r2SCAN shifted to the HSE06 gap gives ScGaMoO6 (P42nm) a refractive index at 589 nm (across c) of 2.45 and a refractive index at 589 nm (along c) of 2.53.